| Compound | Space group | System | Method | Remark | Result | expt. |
|---|---|---|---|---|---|---|
| Cu2SnBi(11-20) slab | P-6m2 | 4.2 Å thick | DFT (PBEsol) | doubtful | density of states within about 0.2 eV of the Fermi energy 0.396 states/eV per atom | - |
| MoC(10-10) slab | P63/mmc | 10.0 Å thick | DFT (PBE) | - | work function 4.6 eV | MoC (phase not stated): work function 3.8 eV |
| TiSnS2Se2 | C2/m | - | PBE+D3(BJ) | - | V/N 22 A^3/atom | - |
| Zr4CAs4(100) slab | I4/mmm | 7.0 Å thick | DFT (PBEsol) | - | mean nearest-neighbour distance 2.454 Å; z_max − z_min of the slab's atomic positions 5.241 Å; min. internuclear distance 2.084 Å | - |
| ordered GeS0.25Se0.75 | Pm | Al_Ge center (site 3 of 4), 1 of 16 replaced | r²SCAN+rVV10 | - | unit-cell parameter a 4.517 Å; unit-cell edge length b 3.752 Å; c-axis lattice parameter 10.81 Å; average distance from the dopant site to its 3 nearest neighbors 2.460 Å; relative variation of the volume per atom -0.333 % | - |
| Hg4TeSO8 | P2 | - | DFT (PBEsol) | - | calculated VBM–CBM gap 1.1 eV | - |
| InAlSb2 | P-4m2 | Sn substituting for Sb, 1 in 16 | r2SCAN meta-GGA | - | ΔE_sub 1.0 eV | - |
| Sc2InN3 | C2/m | (100) surface, 4.8 Å film | DFT (PBEsol) | - | work function 4.2 eV | - |
| Te11Se | C2 | - | DFT (PBEsol) | - | unit-cell parameter a 14.78 Å; unit-cell edge length b 8.555 Å; c-axis lattice parameter 5.902 Å; ρ 6.600 g/cm^3; mean nearest-neighbour distance 2.838 Å; β angle of the conventional unit cell 90.17 ° | - |
| ordered Hg0.5Zn0.5S0.5Se0.5(11-20) slab | P3m1 | 4.0 Å thick | DFT (PBEsol) | - | CBM depth below vacuum 3.8 eV | - |
| ordered Ga0.25Al0.75(010) slab | C2/m | 8.8 Å thick | DFT (PBE) | - | surface formation energy 0.8 J m-2 | - |
| WMoN2 | Pmc21 | neutral Mo vacancy, 32-atom cell | DFT (PBEsol) | - | density of states within about 0.4 eV of the Fermi energy 0.411 states/eV per atom | - |
| Y2ScSb3 | Immm | - | r2SCAN meta-GGA | doubtful: it includes the strain energy of another functional's geometry | formation energy -1.3 eV per atom | - |
| ordered Zn0.5Cd0.5Sc2O4 | R3m | - | MACE-MPA-0 (machine-learned potential) | - | G_Hill 49.79 GPa; aggregate Young's modulus Y (VRH) 130.5 GPa; elastic modulus C11 242.8 GPa; elastic modulus C12 100.7 GPa; elastic modulus C13 59.05 GPa; elastic modulus C33 151.2 GPa | - |
| AlN | Fm-3m | (001) surface, 10.1 Å film | HSE06@PBE | - | ionization potential 5.6 eV | AlN (P63mc): ionisation energy 9.5 eV (air-exposed epitaxial film, unchanged after sputter and anneal, synchrotron ARUPS) |
| ZrSi2 | Cmcm | Zn_Si center (next to 4 Si and 4 Zr), doped at 1 in 20, biaxially strained by +1.2% in the (001) plane | r2SCAN meta-GGA | doubtful: it includes the strain energy of another functional's geometry | ΔE_sub 0.2 eV | - |